Compound; Symmetry; Theory; Mean atomic volume [Å3/atom]
Ti12SnSb3; Pmmm; r2SCAN meta-GGA; 18.0